the bond-breaking step MoO2I2* → MoO2I* + I* on boron-precovered molybdenum (321), 16.2 B nm⁻² (slab area 1.11 × 10⁻¹⁴ cm² per cell) was studied in rev-vdW-DF2 (remark: this method missed its lab check on clean surfaces' barriers; the search may have missed a lower arrangement of the layer; no saddle was found on the path), where its barrier along the proposed path, relative to the gas-phase reactant equals -3.58 eV and its peak energy shift ΔE_peak vs. the clean surface (proposed path, gas-referenced energies) equals 3.30 eV.
The etch step (*C)2(*CH)CH + NF2(g) → (*C)2(*CH)C• + NHF2(g) (NF2• taking H) on diamond(100)-(2×1), with one H on each dimer atom (simulation box with 1.01 nm² in-plane area) was studied in r2SCAN+rVV10 (remark: not checked against measurements), where its pre-reaction adsorption energy (negative = favorable) equals -0.14 eV and its overall reaction energy (isolated reactants to isolated products) equals 1.32 eV.
Within RPBE//rev-vdW-DF2, the reaction AlH3(N(CH3)3)* → AlH2(N(CH3)3)* + H* on Al-terminated Al3Ta(110) precovered with 5.7 I per nm² (1.4 nm² cell) (remark: the layer rearranges into a higher form than its reference, and a lower one may exist; it binds differently on the clean surface; the clean surface's value is doubtful) is found to have a transition-state destabilisation relative to the clean surface, both energies referenced to the gas (positive = less stable) of 0.72 eV.
Al on Sn's site next to In on Sn's site in rutile SnO2 in P42/mnm (charge -1, spin 1/2, about Cs symmetry, nucleus: O with 1 Al at 2.06 Å, 1 Sn at 2.18 Å and 1 In at 2.31 Å, with the most spin) was studied in hybrid DFT (HSE06), where its l = 1 component of the spin population in the atom's PAW sphere equals 0.713 electrons.